Ca₂SiO₄ (calcium orthosilicate) (C2/c), (001) face, 11.9 Å film by r2SCAN -> ionisation energy 6.81 eV
(100)-oriented Al₂BP₂As surface (I-4m2), 7.3 Å film by PBEsol -> ionisation energy 4.85 eV